DFT results

formula & theory & remark & reaction energy (each species adsorbed separately) [eV] \\
\hline
the reaction O2* → 2 O* on Ir(111) & RPBE//rev-vdW-DF2 & not checked against measurements & -2.16 \\